Simulation summary

Formula & Symmetry & Theory & Colour CIELAB (L*) & Colour CIELAB (a*) & Colour CIELAB (b*) & Colour CIELAB (C*) \\
\hline
LaZrGe3 & P63/mmc & r²SCAN & 76 & 1 & 0.00 & 1 \\
Ag3GeO4 & P-43n & r²SCAN & 43 & 2 & -2 & 3 \\
La2Pd4CuAs3 & P-4m2 & r²SCAN & 72 & -1 & 1 & 1 \\
BaMgRuIn2 & P4/mmm & r²SCAN & 72 & 0.00 & 1 & 1 \\
Nb5Mo4Pt & P4/mmm & r²SCAN & 82 & 2 & 4 & 5 \\
W6AlGe & Pm-3 & r²SCAN & 80 & -2 & 1 & 3 \\
Ni2AgIn2 & P4/mbm & r²SCAN & 79 & -2 & 5 & 5 \\
ScMgPd4Ga2 & R-3m & r²SCAN & 74 & -2 & 5 & 5 \\